Calculated properties

With PBE, we obtain for Ga3Sc2AlPN5 (P3) (+4.5% biaxial strain in the (11-20) plane) a conduction-band effective mass of 0.28 mₑ.

With PBEsol+D3(BJ), we obtain for LaSO (Cmce) (+1.5% uniaxial strain along [100], other dimensions held) a conduction-band effective mass of 0.64 mₑ.

With rev-vdW-DF2, we obtain for zirconium disulfide (Pca2_1) (uniaxial strain ∥ [100]: +1.5%) a conduction-band effective mass of 0.80 mₑ.

Calculations on Mo3O12W (Pm) with PBE yield a conduction-band effective mass of 0.87 mₑ.

With PBEsol, we obtain for HZO (Pc) a conduction-band effective mass of 1.38 mₑ.

With PBEsol, we obtain for cuprite copper(I) oxide a conduction-band effective mass of 0.96 mₑ. In experiments on it, the electron mass is 1 m_e.

With mBJ, we obtain for Ga2InN3 (R3) (uniaxial strain ∥ [0001]: +0.8%) a conduction-band effective mass of 0.19 mₑ.

With WC, we obtain for rhombohedral aluminum carbide (R-3m) (-1.5% (0001) biaxial strain) a conduction-band effective mass of 0.34 mₑ.

With PBEsol, we obtain for MgPbS2 (R-3m) a conduction-band effective mass of 0.29 mₑ.

Calculations on KLaO6Ti2 (P4/mmm) with PBEsol (remark: doubtful) yield a conduction-band effective mass of 0.60 mₑ.

With PBE, we obtain for zirconium titanate (I-4m2) a conduction-band effective mass of 0.77 mₑ.

Calculations on a sheet of H4MgCdO4 (+4% biaxial strain in its plane) with PBE yield a conduction-band effective mass of 0.48 mₑ.

Calculations on AlIn2P3 (P3m1) (uniaxially strained by +1.6% along [0001], zero transverse strain) with PBE yield a conduction-band effective mass of 0.09 mₑ.

Calculations on Al4As2PSb (Pm) with PBE (remark: doubtful) yield a conduction-band effective mass of 0.21 mₑ.

With PBEsol, we obtain for AlGa2N3 (P3m1) a conduction-band effective mass of 0.20 mₑ.

Calculations on AlN2Sc (R-3m) (uniaxial strain ∥ [11-20]: +2%) with optB88-vdW (remark: doubtful) yield a conduction-band effective mass of 0.40 mₑ.

Calculations on β-Mn2V2O7 (C2/m) (+1.5% uniaxial strain along [100]) with PBE (remark: doubtful: the gap is so narrow that the bands may be inverted) yield a conduction-band effective mass of 1.34 mₑ.

With PBEsol, we obtain for 27R-silicon carbide a conduction-band effective mass of 0.39 mₑ. When SiC (phase not stated) is measured, the electron mass is 0.6 m_e.

Calculations on AsGa2P (Pmn2_1) (-1% (001) biaxial strain) with PBEsol yield a conduction-band effective mass of 0.07 mₑ.

With PBEsol, we obtain for CO8Si2Sn (C2) (-2.25% (001) biaxial strain) a conduction-band effective mass of 0.66 mₑ.

With PBEsol, we obtain for I5Pb2Rb (I4/mcm) (remark: doubtful) a conduction-band effective mass of 0.37 mₑ.

With GFN1-xTB (tight binding), we obtain for GeSi5N8 (Pm) (-1% biaxial strain in the (010) plane) a conduction-band effective mass of 0.86 mₑ.

With PBEsol, we obtain for GaInN4Y2 (P-42m) a conduction-band effective mass of 0.22 mₑ.

With rev-vdW-DF2, we obtain for AlB3N4 (Imm2) (under 3 GPa pressure) a conduction-band effective mass of 0.52 mₑ.

With PBE, we obtain for O5TiW (I4mm) (remark: doubtful) a conduction-band effective mass of 0.39 mₑ.

Calculations on palladium thiophosphate (P-3m1) (-0.5% (0001) biaxial strain) with rev-vdW-DF2 yield a conduction-band effective mass of 1.03 mₑ.

With LDA, we obtain for α-PbO2-type titanium dioxide (uniaxial strain ∥ [001]: +0.5%) (remark: doubtful) a conduction-band effective mass of 1.85 mₑ. As measured, unstrained TiO2 (anatase, I41/amd) has an electron mass of 1 m_e (approximate).

Calculations on HgP2 (P21/c) with r2SCAN (remark: doubtful: the gap is so narrow that the bands may be inverted) yield a conduction-band effective mass of 0.20 mₑ.

Calculations on KLiNb2O6 (R3m) (+0.8% (0001) biaxial strain) with r2SCAN yield a conduction-band effective mass of 1.89 mₑ.

With PBE, we obtain for Hf2Li6O7 (C2/c) (uniaxially strained by +2.4% along [100], zero transverse strain) a conduction-band effective mass of 0.81 mₑ.

Calculations on SnGe2O6 (C222) with mBJ yield a conduction-band effective mass of 0.50 mₑ.

Calculations on a 2D form of SSc2SeTe with LDA yield a conduction-band effective mass of 0.71 mₑ.